vdW-DF3-opt1 gives the (110) surface of Hf5Fe4Zn (P4/mmm) (8.8 Å film) (remark: doubtful: it includes the strain energy of another functional's geometry) a surface energy σ of 2.29 J/m^2. vdW-DF2 gives In2AuCu3Ir2Sc8 (Pm, monoclinic) a density of states within about 0.4 eV of the Fermi energy of 0.698 states/eV per atom. LDA predicts that a slab cut parallel to the (110) plane of Sn2Ca2AsP (around 12 angstroms thick, outermost calcium swapped out for yttrium) (remark: doubtful) has a density of states within about 0.2 eV of the Fermi energy of 0.238 states/eV per atom. r²SCAN gives substitutional magnesium on the indium site (next to 6 Cu) in In2CuCo (P6/mmm, hexagonal) (sublattice concentration 1/18) a substitutional energy of -0.12 eV. HSE gives a neutral vacancy on the nickel sublattice (9-fold site) in Ga6Ni4Y (P-6m2, hexagonal) (relative to the pure elements, supercell of 33 atoms) (remark: doubtful: it includes the strain energy of another functional's geometry) an energy of formation of 0.86 eV. PET-OMat-S (machine-learned potential) gives Ta4PtNi (P4/mcc) a lowest zone-center optical phonon frequency (negative if imaginary) of 81.66 1/cm. BEEF-vdW predicts that a B19 PtV(001) slab (thickness t = 9.5 Å) has a density of states within about 0.2 eV of the Fermi energy of 1.344 states/eV per atom. LDA predicts that substitutional boron on the carbon site (site 1 of 4) in Si7C4Ge3 (P1, triclinic) (sublattice concentration 1/8) has a density of states within about 0.4 eV of the Fermi energy of 0.123 states/eV per atom. r²SCAN gives a neutral vacancy on the chlorine sublattice (2-fold site) in potassium manganese trichloride (I4/mcm, tetragonal) (relative to the pure elements, supercell of 30 atoms) (remark: doubtful: it includes the strain energy of another functional's geometry) an energy of formation of 4.76 eV. GGA-PBEsol predicts that Sr4Bi2O (I4/mmm) has a direction-averaged hole mass mh (harmonic mean) of 0.177 m_0. GGA-PBEsol gives elemental rhodium a density of states within about 0.4 eV of the Fermi energy of 1.381 states/eV per atom. PET-OMAD-S (machine-learned potential) predicts that Sn2Zn2SrBa (P-3m1, trigonal) (remark: without LO-TO splitting) has a highest optical phonon frequency at Γ of 185 1/cm.